{"compound": "CoSi4", "space_group": "P4/mmm", "method": "r2SCAN meta-GGA", "elastic shear modulus [GPa]": 103, "Young's modulus of elasticity [GPa]": 253}
{"compound": "Zr3Be2Si2Sb2", "space_group": "P-3m1, trigonal", "method": "r2SCAN meta-GGA", "elastic shear modulus [GPa]": 86, "Young's modulus of elasticity [GPa]": 205}
{"compound": "HfN2", "space_group": "I4/mcm", "method": "r2SCAN meta-GGA", "elastic shear modulus [GPa]": 183, "Young's modulus of elasticity [GPa]": 454}
{"compound": "K3(SH)2(SeH)", "space_group": "P-1, triclinic", "method": "r2SCAN meta-GGA", "elastic shear modulus [GPa]": 7, "Young's modulus of elasticity [GPa]": 18}
{"compound": "Bi12SnO20", "space_group": "I23", "method": "r2SCAN meta-GGA", "elastic shear modulus [GPa]": 34, "Young's modulus of elasticity [GPa]": 85}
{"compound": "SrIn2O4 (strontium indium oxide)", "space_group": "Fd-3m, cubic", "method": "r2SCAN meta-GGA", "elastic shear modulus [GPa]": 31, "Young's modulus of elasticity [GPa]": 86}
{"compound": "La4Be61Si6", "space_group": "P321, trigonal", "method": "r2SCAN meta-GGA", "elastic shear modulus [GPa]": 111, "Young's modulus of elasticity [GPa]": 249}
{"compound": "HfZr3Sn4O12", "space_group": "Pc, monoclinic", "method": "r2SCAN meta-GGA", "elastic shear modulus [GPa]": 46, "Young's modulus of elasticity [GPa]": 110}
{"compound": "LuRhO3", "space_group": "R-3", "method": "r2SCAN meta-GGA", "elastic shear modulus [GPa]": 63, "Young's modulus of elasticity [GPa]": 171}
{"compound": "Hf3WC4", "space_group": "R-3m", "method": "r2SCAN meta-GGA", "elastic shear modulus [GPa]": 210, "Young's modulus of elasticity [GPa]": 505}
{"compound": "MnFe3Ga2", "space_group": "C2/c", "method": "r2SCAN meta-GGA", "elastic shear modulus [GPa]": 63, "Young's modulus of elasticity [GPa]": 163}
{"compound": "BaAl4O7", "space_group": "Pmn21", "method": "r2SCAN meta-GGA", "elastic shear modulus [GPa]": 40, "Young's modulus of elasticity [GPa]": 93}
{"compound": "Ba2La7As3Se4S2", "space_group": "I4/mmm, tetragonal", "method": "r2SCAN meta-GGA", "elastic shear modulus [GPa]": 37, "Young's modulus of elasticity [GPa]": 92}
{"compound": "YCI", "space_group": "C2/m, monoclinic", "method": "r2SCAN+D4", "elastic shear modulus [GPa]": 15, "Young's modulus of elasticity [GPa]": 37}
{"compound": "HfZn2Al", "space_group": "P4/mmm, tetragonal", "method": "r2SCAN meta-GGA", "elastic shear modulus [GPa]": 80, "Young's modulus of elasticity [GPa]": 194}
{"compound": "Nb6W5Pd", "space_group": "P4/mmm, tetragonal", "method": "r2SCAN meta-GGA", "elastic shear modulus [GPa]": 79, "Young's modulus of elasticity [GPa]": 214}
{"compound": "ZrAl2", "space_group": "Fd-3m", "method": "r2SCAN meta-GGA", "elastic shear modulus [GPa]": 104, "Young's modulus of elasticity [GPa]": 244}
{"compound": "KZr2OTe2", "space_group": "P4/mmm", "method": "r2SCAN+rVV10", "elastic shear modulus [GPa]": 21, "Young's modulus of elasticity [GPa]": 55}
{"compound": "Hg3BeTe4", "space_group": "P-43m, cubic", "method": "r2SCAN+rVV10", "elastic shear modulus [GPa]": 17, "Young's modulus of elasticity [GPa]": 46}
{"compound": "Ba2La3Al2O9", "space_group": "I4/mmm, tetragonal", "method": "r2SCAN meta-GGA", "elastic shear modulus [GPa]": 70, "Young's modulus of elasticity [GPa]": 176}
{"compound": "Ta4Fe3CoSi4", "space_group": "Pm, monoclinic", "method": "r2SCAN+rVV10", "elastic shear modulus [GPa]": 126, "Young's modulus of elasticity [GPa]": 316}
{"compound": "Zr2Ta4C5", "space_group": "C2/m, monoclinic", "method": "r2SCAN meta-GGA", "elastic shear modulus [GPa]": 154, "Young's modulus of elasticity [GPa]": 385}
{"compound": "GaZr2O4(AsO4)", "space_group": "I-4", "method": "r2SCAN meta-GGA", "elastic shear modulus [GPa]": 91, "Young's modulus of elasticity [GPa]": 239}
{"compound": "YZrNi2", "space_group": "P21/m", "method": "r2SCAN meta-GGA", "elastic shear modulus [GPa]": 30.2, "Young's modulus of elasticity [GPa]": 82.7}